Computed values

r2SCAN meta-GGA predicts that a Ga atom (bonded to 5 O; to 4 O without the defect; 2.75 Å from the defect) at interstitial H (charge -1; as a hydroxyl; nearest metals Ga at 2.6 Å, Ga at 2.7 Å, Ga at 2.8 Å, Ga at 2.9 Å and Ga at 3.0 Å) in amorphous In-Ga oxide (In:Ga = 1:5) (remark: not checked against measurements; a learned potential made the glass; metals trap two of the electrons, and in HSE06 such forms are almost never as stable as charge +1; includes a lasting rearrangement of the glass; without the cell's charged background, about 0.2 eV higher per unit of positive charge; with the core hole its sign may differ) has an initial-state Ga 1s binding-energy shift (relative to its element's mean in the defect-free film) of -0.07 eV and an initial-state Ga 1s binding-energy shift (relative to the same atom without the defect) of -0.27 eV. r2SCAN meta-GGA gives a Ga atom (neighbours O at 1.83, 1.85 and 1.87 Å; H at 1.55 Å; nearest metal Ga at 3.08 Å; 1.55 Å from the defect) at an O vacancy holding one H (charge -1; as H on metal; the missing O was bonded to 3 Ga and 1 Zn; nearest metals Ga at 1.6 Å, Ga at 1.7 Å, Ga at 2.3 Å, Zn at 2.6 Å and Ga at 3.4 Å) in amorphous Ga-Zn mixed oxide with a molar Ga-to-Zn ratio of 5:1 (remark: not checked against measurements; a learned potential made the glass; metals trap two of the electrons; without the cell's charged background, about 0.2 eV higher per unit of positive charge; with the core hole its sign may differ) an initial-state Ga 1s binding-energy shift (relative to its element's mean in the defect-free film) of -0.17 eV and an initial-state Ga 1s binding-energy shift (relative to the same atom without the defect) of -0.24 eV.